Calculated properties

Calculations on the gas-phase reaction Al(NMe2)2(OiPr) → Al(NMe2)2 + OiPr with a collision-limit estimate on r2SCAN-D4//PBE0-D3(BJ) (remark: not checked against measurements) yield an upper limit of log10 k∞ (k∞ in s⁻¹) at 200 °C of -30.5, an upper limit of log10 k∞ (k∞ in s⁻¹) at 300 °C of -21.6 and an upper limit of log10 k∞ (k∞ in s⁻¹) at 400 °C of -15.4. With a collision-limit estimate on r2SCAN-D4//PBE0-D3(BJ), we obtain for the gas-phase reaction MgCl(NiPr2) → MgCl + NiPr2 (remark: not checked against measurements) an upper limit of log10 k∞ (k∞ in s⁻¹) at 200 °C of -11.7, an upper limit of log10 k∞ (k∞ in s⁻¹) at 300 °C of -6.4 and an upper limit of log10 k∞ (k∞ in s⁻¹) at 400 °C of -2.7. With a collision-limit estimate on PBE0-D3(BJ), we obtain for the gas-phase reaction TaCl5(AsH3) → TaCl5 + AsH3 (remark: not checked against measurements) an upper limit of log10 k∞ (k∞ in s⁻¹) at 200 °C of 12.3. Calculations on the gas-phase reaction SbCl3(SMe2) → SbCl3 + Me2S with a collision-limit estimate on r2SCAN-D4//PBE0-D3(BJ) (remark: not checked against measurements; at the collision or kT/h limit) yield an upper limit of log10 k∞ (k∞ in s⁻¹) at 200 °C of 13.0. With a collision-limit estimate on PBE0-D3(BJ), we obtain for the gas-phase reaction BCl2(SMe) → BCl2 + SMe (remark: not checked against measurements) an upper limit of log10 k∞ (k∞ in s⁻¹) at 200 °C of -28.0, an upper limit of log10 k∞ (k∞ in s⁻¹) at 300 °C of -19.9 and an upper limit of log10 k∞ (k∞ in s⁻¹) at 400 °C of -14.2. Calculations on the gas-phase reaction Ga(nPr)3 → Ga(nPr)2 + nPr with a collision-limit estimate on r2SCAN-D4//PBE0-D3(BJ) (remark: not checked against measurements) yield an upper limit of log10 k∞ (k∞ in s⁻¹) at 200 °C of -8.9, an upper limit of log10 k∞ (k∞ in s⁻¹) at 300 °C of -3.6 and an upper limit of log10 k∞ (k∞ in s⁻¹) at 400 °C of 0.1. With a collision-limit estimate on PBE0-D3(BJ), we obtain for the gas-phase reaction ZnCl(OAc) → ZnCl + OAc (remark: not checked against measurements) an upper limit of log10 k∞ (k∞ in s⁻¹) at 200 °C of -25.7, an upper limit of log10 k∞ (k∞ in s⁻¹) at 300 °C of -18.0 and an upper limit of log10 k∞ (k∞ in s⁻¹) at 400 °C of -12.6. Calculations on the gas-phase reaction GeCl3(OiPr) → GeCl3 + OiPr with a collision-limit estimate on CCSD(T)//PBE0-D3(BJ) (remark: not checked against measurements) yield an upper limit of log10 k∞ (k∞ in s⁻¹) at 200 °C of -22.3, an upper limit of log10 k∞ (k∞ in s⁻¹) at 300 °C of -14.9 and an upper limit of log10 k∞ (k∞ in s⁻¹) at 400 °C of -9.7.